{"compound": "PbMg2SeTe2", "space_group": "Imm2", "system": "+1% uniaxial strain along [010]", "method": "r2SCAN", "first-shell Te bond distance (max.) [angstrom]": 3.120, "strain averaged over the two transverse directions [%]": -0.424}
{"compound": "LaTe6Y", "space_group": "Amm2", "system": "+1% (001) biaxial strain", "method": "PBE+D3(BJ)", "first-shell Te bond distance (max.) [angstrom]": 3.376, "(001) out-of-plane strain [%]": -0.618}
{"compound": "O4Te3", "space_group": "Pmmm", "system": "P = 6 GPa", "method": "PBE+D3(BJ)", "first-shell Te bond distance (max.) [angstrom]": 2.608, "volumetric strain [%]": -10.14}
{"compound": "In2TeS", "space_group": "Fmmm", "system": "-1.6% biaxial strain in the (001) plane", "method": "r2SCAN", "first-shell Te bond distance (max.) [angstrom]": 2.800, "(001) out-of-plane strain [%]": 1.119}
{"compound": "In4TeSe2S", "space_group": "Fmm2", "system": "-1.5% biaxial strain in the (001) plane", "method": "LDA", "first-shell Te bond distance (max.) [angstrom]": 2.788, "(001) out-of-plane strain [%]": 1.142}
{"compound": "W2V2S5Te3", "space_group": "Cm", "system": "+1.2% biaxial strain in the (100) plane", "method": "r²SCAN+D3(BJ)", "first-shell Te bond distance (max.) [angstrom]": 2.745, "(100) out-of-plane strain [%]": -0.635}
{"compound": "Mg3SeTe2", "space_group": "Imm2", "system": "+1.5% (010) biaxial strain", "method": "r2SCAN", "first-shell Te bond distance (max.) [angstrom]": 2.803, "(010) out-of-plane strain [%]": -1.244}
{"compound": "S3Sb4Te3", "space_group": "C2/m", "system": "+1% (001) biaxial strain", "method": "r²SCAN+D3(BJ)", "first-shell Te bond distance (max.) [angstrom]": 3.104, "(001) out-of-plane strain [%]": -0.606}
{"compound": "PtPdTe4", "space_group": "P21/c", "system": "-2.4% uniaxial strain along [001]", "method": "r2SCAN", "first-shell Te bond distance (max.) [angstrom]": 3.054, "strain averaged over the two transverse directions [%]": 0.826}
{"compound": "Cd2Se3TeZn2", "space_group": "Pmm2", "method": "PBE", "first-shell Te bond distance (max.) [angstrom]": 2.815}
{"compound": "Mo3Te8W", "space_group": "Pmm2", "system": "+1.6% (010) biaxial strain", "method": "rev-vdW-DF2", "first-shell Te bond distance (max.) [angstrom]": 2.746, "(010) out-of-plane strain [%]": -0.839}
{"compound": "BiNbTe4", "space_group": "Imma", "method": "r2SCAN", "first-shell Te bond distance (max.) [angstrom]": 3.385}